Calculated properties

PBEsol run on CsNa2Sb [R-3m, No. 166] finished: hole mass (harmonic mean over directions) = 0.206 m_e, shear modulus (Hill average) = 9.09 GPa, Young's modulus (Hill average) = 21.30 GPa, elastic constant C11 = 42.17 GPa, elastic constant C12 = 9.84 GPa
r2SCAN run on Ga6BAs7 [R3m, No. 160] finished: formation energy = -0.31 eV/atom